We ran PET-OMAD-S (machine-learned potential) on KNaIn2I2Br2 (P2/m) (remark: doubtful: the cell and its end members may not have kept one structure) and found that its energy of mixing from KNaIn2I4 and KNaIn2Br4 in the P2/m structure is 7.756 meV/atom.